Calculated properties

V2NbHfTa2C4 (Pm), 1:1 superlattice / r²SCAN / Nb–neighbour distance averaged over the 3 closest atoms: 2.147 Å / Hf–neighbour distance averaged over the 3 closest atoms: 2.201 Å